Calculated properties

formula; symmetry; system; method; remark; result
4H-SiC; -; defect pair of substitutional B on the C site and substitutional vanadium on the Si site, in its lowest form at each charge; r2SCAN; "the pair may not be bound; not checked against measurements"; "lowest principal value of the elastic dipole (positive if it expands the crystal) (charge -2, Fermi level at the valence band top) 12.8 eV; middle principal value of the elastic dipole (positive if it expands the crystal) (charge -2, Fermi level at the valence band top) 16.1 eV; highest principal value of the elastic dipole (positive if it expands the crystal) (charge -2, Fermi level at the valence band top) 16.1 eV"
baddeleyite-type HfO2; -; interstitial W (W_{i}), in its lowest form at each charge; DD-r2SCAN; "the spin is unsure; not checked against measurements"; "lowest principal value of the elastic dipole (positive if it expands the crystal) (charge 0) 6.4 eV; middle principal value of the elastic dipole (positive if it expands the crystal) (charge 0) 16.0 eV; highest principal value of the elastic dipole (positive if it expands the crystal) (charge 0) 25.5 eV"
GaN; -; Be–H complex (Be_{Ga}–H_{i}), in its lowest form at each charge; DD-r2SCAN; not checked against measurements; "lowest principal value of the elastic dipole (positive if it expands the crystal) (charge 0) -5.7 eV; middle principal value of the elastic dipole (positive if it expands the crystal) (charge 0) -5.7 eV; highest principal value of the elastic dipole (positive if it expands the crystal) (charge 0) 4.9 eV"
BN; F-43m; Be on B's site next to Mg on B's site, in its lowest form at each charge; HSE06; "the pair may not be bound; not checked against measurements"; "lowest principal value of the elastic dipole (positive if it expands the crystal) (charge -2, Fermi level at the valence band top) 29.6 eV; middle principal value of the elastic dipole (positive if it expands the crystal) (charge -2, Fermi level at the valence band top) 34.5 eV; highest principal value of the elastic dipole (positive if it expands the crystal) (charge -2, Fermi level at the valence band top) 36.1 eV"
monoclinic Ga2O3; -; Be–Sn complex (Be_{Ga}–Sn_{Ga}), in its lowest form at each charge; HSE06; not checked against measurements; "lowest principal value of the elastic dipole (positive if it expands the crystal) (charge 0) -2.5 eV; middle principal value of the elastic dipole (positive if it expands the crystal) (charge 0) -1.6 eV; highest principal value of the elastic dipole (positive if it expands the crystal) (charge 0) -0.7 eV"
corundum (Al2O3); -; Si–Zn complex (Si_{Al}–Zn_{Al}), in its lowest form at each charge; r2SCAN; "the supercell may bias an open shell's anisotropy; not checked against measurements"; "lowest principal value of the elastic dipole (positive if it expands the crystal) (charge +1, Fermi level at the valence band top) -2.2 eV; middle principal value of the elastic dipole (positive if it expands the crystal) (charge +1, Fermi level at the valence band top) 1.3 eV; highest principal value of the elastic dipole (positive if it expands the crystal) (charge +1, Fermi level at the valence band top) 8.6 eV"
diamond cubic Si; Fd-3m; Sn on Si's site next to Zn on Si's site, in its lowest form at each charge; HSE06; the spin is unsure; "lowest principal value of the elastic dipole (positive if it expands the crystal) (charge 0) -2.6 eV; middle principal value of the elastic dipole (positive if it expands the crystal) (charge 0) 13.3 eV; highest principal value of the elastic dipole (positive if it expands the crystal) (charge 0) 13.3 eV"
hafnon (HfSiO4); -; P–Ti complex (P_{Si}–Ti_{Hf}), in its lowest form at each charge; HSE06; "the supercell may bias an open shell's anisotropy; not checked against measurements"; "lowest principal value of the elastic dipole (positive if it expands the crystal) (charge 0) -6.9 eV; middle principal value of the elastic dipole (positive if it expands the crystal) (charge 0) -4.1 eV; highest principal value of the elastic dipole (positive if it expands the crystal) (charge 0) -4.0 eV"
sinoite (Si2N2O); -; Si vacancy (V_{Si}), in its lowest form at each charge; r2SCAN; "a doubtful state; the supercell may bias an open shell's anisotropy; not checked against measurements"; "lowest principal value of the elastic dipole (positive if it expands the crystal) (charge +1, Fermi level at the valence band top) -26.6 eV; middle principal value of the elastic dipole (positive if it expands the crystal) (charge +1, Fermi level at the valence band top) -8.2 eV; highest principal value of the elastic dipole (positive if it expands the crystal) (charge +1, Fermi level at the valence band top) 9.5 eV"
GaP; -; Mg–vacancy complex (Mg_{Ga}–V_{Ga}), in its lowest form at each charge; HSE06; "the pair may not be bound; not checked against measurements"; "lowest principal value of the elastic dipole (positive if it expands the crystal) (charge -4, Fermi level at the valence band top) -2.9 eV; middle principal value of the elastic dipole (positive if it expands the crystal) (charge -4, Fermi level at the valence band top) -1.9 eV; highest principal value of the elastic dipole (positive if it expands the crystal) (charge -4, Fermi level at the valence band top) -1.3 eV"
A-La2O3; -; Hf–Hf complex (Hf_{La}–Hf_{La}), in its lowest form at each charge; HSEsol; not checked against measurements; "lowest principal value of the elastic dipole (positive if it expands the crystal) (charge 0) -17.0 eV; middle principal value of the elastic dipole (positive if it expands the crystal) (charge 0) -6.1 eV; highest principal value of the elastic dipole (positive if it expands the crystal) (charge 0) -0.1 eV"
alpha-Ta; -; defect pair of substitutional vanadium and a vacancy, in the lowest form on its migration path; RPBE; "a rival form or path lies close; the same calculation in PBEsol missed its lab check"; "lowest principal value of the elastic dipole (positive if it expands the crystal) -15.0 eV; middle principal value of the elastic dipole (positive if it expands the crystal) -15.0 eV; highest principal value of the elastic dipole (positive if it expands the crystal) -14.8 eV"
rutile SnO2; P42/mnm; S on O's site next to a vacancy of O, in the lowest form on its migration path; HSE06; "a rival form or path lies close; not checked against measurements"; "lowest principal value of the elastic dipole (positive if it expands the crystal) (charge +2, Fermi level at the valence band top) 11.2 eV; middle principal value of the elastic dipole (positive if it expands the crystal) (charge +2, Fermi level at the valence band top) 15.3 eV; highest principal value of the elastic dipole (positive if it expands the crystal) (charge +2, Fermi level at the valence band top) 23.2 eV"
HfZrO4; Pc; Ga on Hf's site next to Y on Zr's site, an ordered alloy, in its lowest form at each charge; HSE06; "the pair may not be bound; not checked against measurements"; "lowest principal value of the elastic dipole (positive if it expands the crystal) (charge -2, Fermi level at the valence band top) 4.6 eV; middle principal value of the elastic dipole (positive if it expands the crystal) (charge -2, Fermi level at the valence band top) 7.4 eV; highest principal value of the elastic dipole (positive if it expands the crystal) (charge -2, Fermi level at the valence band top) 16.1 eV"
monoclinic ZrO2; P21/c; Ge on Zr's site next to Si on Zr's site, in its lowest form at each charge; r2SCAN; not checked against measurements; "lowest principal value of the elastic dipole (positive if it expands the crystal) (charge 0) -18.4 eV; middle principal value of the elastic dipole (positive if it expands the crystal) (charge 0) -4.3 eV; highest principal value of the elastic dipole (positive if it expands the crystal) (charge 0) 3.2 eV"
MgO; Fm-3m; B on Mg's site next to Sc on Mg's site, in its lowest form at each charge; r2SCAN; not checked against measurements; "lowest principal value of the elastic dipole (positive if it expands the crystal) (charge 0) 0.9 eV; middle principal value of the elastic dipole (positive if it expands the crystal) (charge 0) 11.8 eV; highest principal value of the elastic dipole (positive if it expands the crystal) (charge 0) 20.5 eV"
ZnTe; -; Cl–H complex (Cl_{Te}–H_{i}), in its lowest form at each charge; HSE06; not checked against measurements; "lowest principal value of the elastic dipole (positive if it expands the crystal) (charge 0) -5.1 eV; middle principal value of the elastic dipole (positive if it expands the crystal) (charge 0) -0.3 eV; highest principal value of the elastic dipole (positive if it expands the crystal) (charge 0) 3.2 eV"
ZrSiO4; I41/amd; F on O's site next to La on Zr's site, in its lowest form at each charge; HSE06; not checked against measurements; "lowest principal value of the elastic dipole (positive if it expands the crystal) (charge 0) 21.8 eV; middle principal value of the elastic dipole (positive if it expands the crystal) (charge 0) 23.8 eV; highest principal value of the elastic dipole (positive if it expands the crystal) (charge 0) 27.6 eV"
hexagonal GeO2; -; F–F complex (F_{O}–F_{O}), in its lowest form at each charge; HSE06; "the pair may not be bound; not checked against measurements"; "lowest principal value of the elastic dipole (positive if it expands the crystal) (charge +2, Fermi level at the valence band top) -2.8 eV; middle principal value of the elastic dipole (positive if it expands the crystal) (charge +2, Fermi level at the valence band top) -0.3 eV; highest principal value of the elastic dipole (positive if it expands the crystal) (charge +2, Fermi level at the valence band top) 1.9 eV"
zinc-blende ZnSe; F-43m; Ag on Zn's site, in its lowest form at each charge; HSE06; not checked against measurements; "lowest principal value of the elastic dipole (positive if it expands the crystal) (charge 0) 0.2 eV; middle principal value of the elastic dipole (positive if it expands the crystal) (charge 0) 3.7 eV; highest principal value of the elastic dipole (positive if it expands the crystal) (charge 0) 3.7 eV"
zinc-blende CdTe; F-43m; vacancy of Cd next to interstitial H, in its lowest form at each charge; r2SCAN; not checked against measurements; "lowest principal value of the elastic dipole (positive if it expands the crystal) (charge +1, Fermi level at the valence band top) -0.4 eV; middle principal value of the elastic dipole (positive if it expands the crystal) (charge +1, Fermi level at the valence band top) 2.1 eV; highest principal value of the elastic dipole (positive if it expands the crystal) (charge +1, Fermi level at the valence band top) 4.8 eV"
Cu2O; Pn-3m, #224; Zn–H complex (Zn_{Cu}–H_{i}), in its lowest form at each charge; DD-r2SCAN; "the supercell may bias an open shell's anisotropy; not checked against measurements"; "lowest principal value of the elastic dipole (positive if it expands the crystal) (charge -1, Fermi level at the valence band top) -6.6 eV; middle principal value of the elastic dipole (positive if it expands the crystal) (charge -1, Fermi level at the valence band top) -4.6 eV; highest principal value of the elastic dipole (positive if it expands the crystal) (charge -1, Fermi level at the valence band top) -1.4 eV"
quartz (SiO2); P3221, #154; N–Li complex (N_{O}–Li_{i}), in its lowest form at each charge; HSE06; not checked against measurements; "lowest principal value of the elastic dipole (positive if it expands the crystal) (charge 0) 0.7 eV; middle principal value of the elastic dipole (positive if it expands the crystal) (charge 0) 1.8 eV; highest principal value of the elastic dipole (positive if it expands the crystal) (charge 0) 4.7 eV"
wurtzite ZnO; P63mc; interstitial Au, in the lowest form on its migration path; PBEsol; "a rival form or path lies close; not checked against measurements"; "lowest principal value of the elastic dipole (positive if it expands the crystal) (charge +1, Fermi level at the valence band top) 18.2 eV; middle principal value of the elastic dipole (positive if it expands the crystal) (charge +1, Fermi level at the valence band top) 18.3 eV; highest principal value of the elastic dipole (positive if it expands the crystal) (charge +1, Fermi level at the valence band top) 23.4 eV"
GaAs; -; Ga–Te complex (Ga_{As}–Te_{As}), in its lowest form at each charge; HSE06; -; "lowest principal value of the elastic dipole (positive if it expands the crystal) (charge 0) 4.1 eV; middle principal value of the elastic dipole (positive if it expands the crystal) (charge 0) 9.7 eV; highest principal value of the elastic dipole (positive if it expands the crystal) (charge 0) 10.1 eV"
AlN; -; Ga–Hf complex (Ga_{Al}–Hf_{Al}), in its lowest form at each charge; DD-r2SCAN; not checked against measurements; "lowest principal value of the elastic dipole (positive if it expands the crystal) (charge -1, Fermi level at the valence band top) 11.9 eV; middle principal value of the elastic dipole (positive if it expands the crystal) (charge -1, Fermi level at the valence band top) 27.0 eV; highest principal value of the elastic dipole (positive if it expands the crystal) (charge -1, Fermi level at the valence band top) 29.3 eV"
cubic BAs; F-43m, #216; interstitial Ar (Ar_{i}), in the lowest form on its migration path; PBEsol; not checked against measurements; "lowest principal value of the elastic dipole (positive if it expands the crystal) (charge 0) 9.5 eV; middle principal value of the elastic dipole (positive if it expands the crystal) (charge 0) 10.8 eV; highest principal value of the elastic dipole (positive if it expands the crystal) (charge 0) 45.5 eV"
rhombohedral LaAlO3; R-3c; Co on Al's site, in its lowest form at each charge; r2SCAN; "rough, as the host's stress is far from linear; the supercell may bias an open shell's anisotropy; not checked against measurements"; "lowest principal value of the elastic dipole (positive if it expands the crystal) (charge -1, Fermi level at the valence band top) 9.3 eV; middle principal value of the elastic dipole (positive if it expands the crystal) (charge -1, Fermi level at the valence band top) 11.5 eV; highest principal value of the elastic dipole (positive if it expands the crystal) (charge -1, Fermi level at the valence band top) 11.5 eV"
β-Si3N4; P63/m; Si on N's site next to Ti on Si's site, in its lowest form at each charge; HSE06; "the spin is unsure; the supercell may bias an open shell's anisotropy; not checked against measurements"; "lowest principal value of the elastic dipole (positive if it expands the crystal) (charge +2, Fermi level at the valence band top) -2.0 eV; middle principal value of the elastic dipole (positive if it expands the crystal) (charge +2, Fermi level at the valence band top) -0.1 eV; highest principal value of the elastic dipole (positive if it expands the crystal) (charge +2, Fermi level at the valence band top) 16.0 eV"